Computed values

RPBE on rescaled rev-vdW-DF2 geometries gives F out-diffusion at the Si-terminated hex-MoSi2(10-11) surface (the most weakly bound atom of an adsorbed layer of 5.6 F atoms/nm² (4 per cell), with the others left on the surface, from its most stable site 2.15 to 4.3 Å deep to that up to 2.15 Å deep) (remark: not checked against measurements; metastable, as a structure with a displaced host atom lies lower; the saddle leads to a state with a displaced host atom; not the effective barrier, as the route passes a lower minimum that would trap the atom) a saddle-point energy relative to the initial site, ZPE not included of 0.06 eV.
binary-encounter-Bethe (BEB) theory on G0W0 levels//ωB97X-D3(BJ) predicts that gaseous Zr(OH) (name: hydroxozirconium) (remark: not checked against measurements) has a σ_ion (total, electron impact, 50 eV) of 9.22 Å², a σ_ion (total, electron impact, 70 eV) of 9.03 Å², a σ_ion (total, electron impact, 100 eV) of 8.37 Å², a σ_ion (total, electron impact, 200 eV) of 6.35 Å², a σ_ion (total, electron impact, 500 eV) of 3.65 Å² and a σ_ion (total, electron impact, 1000 eV) of 2.20 Å².
r2SCAN ΔSCF on HSE06+D3(BJ) geometries predicts that a W atom (bonded to 5 S at 2.37 to 2.40 Å; 2.3 Å from the defect's centre; 3.0 Å into the monolayer WS2 from the other interface) at an S vacancy (charge 0; 1.5 Å into the monolayer WS2 from the interface) in a stack of amorphous HfO2 on monolayer WS2 (remark: atoms' shifts narrowly missed their lab check; one small model of the interface) has a W 4f core-level binding-energy shift relative to the mean line inside the defect-free monolayer WS2 of -0.12 eV.
TASK on r2SCAN+rVV10 geometries gives a parallel-plate capacitor of wurtzite-type Al0.67Sc0.33N(0001) with both Pt(111) plates grounded (8 cation planes thick, ordered alloy with zigzag chains of the rarer cation, fcc Pt strained to fit the film, abrupt single-domain model, with Hf in place of all the outermost cations at its top interface, at the top electrode) (remark: the same calculation in r2SCAN+rVV10 missed its lab check; includes any change in the interface's bonding) an electron barrier change ΔΦn upon polarization switching (away from the electrode minus toward it) of 1.73 eV.
r2SCAN on r2SCAN+rVV10 geometries gives reacted WF6 (split into F5OW (with O from the slab, with no bond to the surface) and F (on Mg)) on MgO(111) after surface hydroxylation, with 13.1 OH/nm² in bridging positions (coverage 1.09 per nm²) (remark: other products may be lower) an adsorption-induced vacuum level shift ΔE_vac (relative to the surface without adsorbate) of 3.30 eV.
HSE06 gives the oxygen vacancy complexed with an interstitial hydrogen atom in hexagonal La2O3 (charge -3, spin 1, on the O site with 4 La at a mean 2.39 Å, about C3v symmetry, nucleus: La with 1 H at 2.29 Å and 6 O at 2.39 to 3.01 Å, with the most spin, mean of 3 alike) (remark: hardly checked against measurements for such a metal; not fully relaxed; the orbital term is left out, and may be large; the isotropic part lacks core polarization) an isotropic HFCC for lanthanum-139 of 59.3 MHz and an anisotropic HF constant b of ¹³⁹La (defined by A∥ = a + 2b) of -5.48 MHz.
r2SCAN with semicore states gives an O atom (bonded to 4 Zn at 1.93 to 2.04 Å) in amorphous ternary oxide containing gallium and zinc in a mole ratio of 1 to 5 (defect-free, quenched sample 5) (remark: such values missed their lab check; a learned potential made the glass) a ¹⁷O NMR quadrupolar coupling parameter C_Q of 1.71 MHz.
r²SCAN gives a Ga atom (bonded to 4 O; 3.37 Å from the defect) at an O vacancy (charge +2; the missing O was bonded to 3 Ga; nearest metals Ga at 2.2 Å, Ga at 2.3 Å, Ga at 2.3 Å, Ga at 3.4 Å and In at 3.4 Å) in amorphous ternary oxide containing indium and gallium in a mole ratio of 1 to 5 (remark: such values missed their lab check; a learned potential made the glass) a ⁷¹Ga quadrupolar coupling constant C_Q of -11.4 MHz and a η (EFG) of 0.14.